PBEsol gives ordered Hf0.25Zr0.25Ti0.5O2 [No. 8] (-2% uniaxial strain along [010]) a static dielectric constant of 18.9.